DFT results

## monoclinic La4Pt3Au5 (Pm)
r²SCAN results
⟨q_Bader⟩(La): 1.64 e
⟨q_Bader⟩(Pt): -1.07 e
⟨q_Bader⟩(Au): -0.67 e

## orthorhombic La2Y3Mg2 (Cmmm)
r²SCAN results
⟨q_Bader⟩(La): 0.25 e
⟨q_Bader⟩(Mg): -0.83 e

## tetragonal PdAl4Ge (I41/amd)
r²SCAN results
⟨q_Bader⟩(Pd): -3.99 e
⟨q_Bader⟩(Al): 1.66 e
⟨q_Bader⟩(Ge): -2.64 e

## triclinic C20H23N3O6S2 (P1)
r2SCAN+rVV10 results
⟨q_Bader⟩(C): 0.09 e
⟨q_Bader⟩(H): 0.14 e
⟨q_Bader⟩(O): -1.08 e
⟨q_Bader⟩(N): -0.76 e
⟨q_Bader⟩(S): 1.81 e

## orthorhombic Mn3Ru (Immm)
r²SCAN results
⟨q_Bader⟩(Mn): 0.35 e
⟨q_Bader⟩(Ru): -1.04 e

## orthorhombic Pt5Cu6Au (Cmmm)
r²SCAN results
⟨q_Bader⟩(Pt): -0.42 e
⟨q_Bader⟩(Cu): 0.40 e
⟨q_Bader⟩(Au): -0.30 e

## trigonal NiPtGeO6 (P-31c)
r2SCAN+U results
⟨q_Bader⟩(Ni): 1.46 e
⟨q_Bader⟩(Pt): 1.85 e
⟨q_Bader⟩(Ge): 2.53 e
⟨q_Bader⟩(O): -0.97 e

## orthorhombic LiBaClF2 (Cmcm)
r²SCAN results
⟨q_Bader⟩(Li): 0.92 e
⟨q_Bader⟩(Ba): 1.69 e
⟨q_Bader⟩(Cl): -0.85 e
⟨q_Bader⟩(F): -0.88 e

## Nb3V3Ir2 (Pmm2)
r²SCAN results
⟨q_Bader⟩(Nb): 0.77 e
⟨q_Bader⟩(V): 0.78 e
⟨q_Bader⟩(Ir): -2.33 e

## tetragonal Nb9Co4Ge (I4/mcm)
r²SCAN results
⟨q_Bader⟩(Nb): 0.52 e
⟨q_Bader⟩(Co): -0.90 e
⟨q_Bader⟩(Ge): -1.10 e

## MgPd2Zn (P4/mmm)
r²SCAN results
⟨q_Bader⟩(Mg): 1.60 e
⟨q_Bader⟩(Pd): -0.93 e
⟨q_Bader⟩(Zn): 0.26 e

## monoclinic Na3Sm2YS6 (C2/m)
r²SCAN results
⟨q_Bader⟩(Na): 0.87 e
⟨q_Bader⟩(Sm): 1.95 e
⟨q_Bader⟩(Y): 2.04 e
⟨q_Bader⟩(S): -1.42 e

## Zr2Pd2CuAgIn2 (P-4m2)
r²SCAN results
⟨q_Bader⟩(Zr): 1.59 e
⟨q_Bader⟩(Pd): -1.14 e
⟨q_Bader⟩(Cu): -0.55 e
⟨q_Bader⟩(Ag): -0.63 e
⟨q_Bader⟩(In): 0.14 e

## rhombohedral Na3(CO3)F (R-3c)
r²SCAN results
⟨q_Bader⟩(Na): 0.89 e
⟨q_Bader⟩(C): 2.31 e
⟨q_Bader⟩(O): -1.36 e
⟨q_Bader⟩(F): -0.89 e

## V3Zn (Cmmm)
r²SCAN results
⟨q_Bader⟩(V): 0.17 e
⟨q_Bader⟩(Zn): -0.52 e

## Mg2Pt5Si (Pbam)
r²SCAN results
⟨q_Bader⟩(Mg): 1.65 e
⟨q_Bader⟩(Pt): -0.89 e
⟨q_Bader⟩(Si): 1.14 e